## zinc-blende gallium arsenide, Sn substituting for As, charge 0, spin 1/2, about C1 symmetry, nucleus: As with 4 Ga at 2.45 to 2.47 Å, 3.99 Å from the atom with the most spin
HSE results
remark: probably depends on the cell's size; sensitive to the k-mesh; the isotropic part lacks core polarization; in a test radical the isotropic part was over 25% off the all-electron value
⁷⁵As isotropic hfcc: 16.1 MHz
⁷⁵As anisotropic hyperfine constant b (A∥ = a + 2b): 17.7 MHz